compound; symmetry; case; method; remark; result
Ti4Cr; I4/m, no. 87; -; r²SCAN; -; density of states within about 0.2 eV of the Fermi level 1.290 states/eV per atom
Mo3Si2; P4/mbm, no. 127; cell parameters taken from Nb3Si2; PBEsol; doubtful: the average over energy may be far from the value at the Fermi level itself, and can even change the other way; density of states within about 0.2 eV of the Fermi level 0.713 states/eV per atom
NbRu2Pt; P4/mmm; +1.12% shear strain between [100] and [001]; PBEsol; -; "density of states within about 0.2 eV of the Fermi level 0.765 states/eV per atom; mean Fermi velocity 4.623 10⁵ m/s; energy relative to the unstrained cell 1.309 meV/atom; shear stress 2.569 GPa"
BaCu2In; R-3m; on the lattice of BaPt2In; PBEsol; -; "density of states within about 0.2 eV of the Fermi level 0.601 states/eV per atom; mean Fermi velocity 4.935 10⁵ m/s; Drude plasma energy (mean over directions) 4.726 eV; Drude plasma energy (in the basal plane) 5.367 eV; resistivity times mean free path, ρλ (mean over directions) 14.54 10⁻¹⁶ Ω m²; resistivity times mean free path, ρλ (in the basal plane) 12.32 10⁻¹⁶ Ω m²"
ZrPtSe2Te2; P3m1; +1.5% uniaxial strain along [11-20]; r2SCAN+D3(BJ); -; "density of states within about 0.2 eV of the Fermi level 0.172 states/eV per atom; energy relative to the unstrained cell 1.789 meV/atom; uniaxial stress, positive in tension 1.499 GPa"
Mg3Pt2ZnGa3; P-62m, no. 189; -; LDA; -; density of states within about 0.2 eV of the Fermi level 0.278 states/eV per atom
ZnNbF6; P312, no. 149; under 15 GPa pressure; r²SCAN; -; density of states within about 0.2 eV of the Fermi level 1.199 states/eV per atom
ZrTa2MoB4; Pmm2, no. 25; -; HSE06; -; density of states within about 0.2 eV of the Fermi level 0.189 states/eV per atom
HfZrCu4; F-43m, no. 216; -; HSE06; -; density of states within about 0.2 eV of the Fermi level 0.587 states/eV per atom
CsCl-type RhIn; Pm-3m; -; PBEsol; -; "density of states within about 0.2 eV of the Fermi level 0.619 states/eV per atom; mean Fermi velocity 3.987 10⁵ m/s"
YbPdAg4; F-43m, no. 216; cell parameters taken from YbPdCu4; PBEsol; doubtful; density of states within about 0.2 eV of the Fermi level 0.717 states/eV per atom
InCu3O2; R-3m; at 10 GPa; OFR2; -; density of states within about 0.2 eV of the Fermi level 0.135 states/eV per atom
MgScCu2; Fm-3m, no. 225; -; LDA; -; "density of states within about 0.2 eV of the Fermi level 0.717 states/eV per atom; mean Fermi velocity 4.754 10⁵ m/s"
InGa3Sb2As2; R3m; -; WC; -; density of states within about 0.2 eV of the Fermi level 0.036 states/eV per atom
Ba2CoGa; R3m, no. 160; +1% uniaxial deformation along [11-20]; rev-vdW-DF2; -; "density of states within about 0.2 eV of the Fermi level 1.184 states/eV per atom; energy relative to the unstrained cell 0.096 meV/atom; uniaxial stress, positive in tension 0.103 GPa"
Sn2Pb3Si3; Cmm2, no. 35; -; PBEsol+D3(BJ); -; density of states within about 0.2 eV of the Fermi level 0.171 states/eV per atom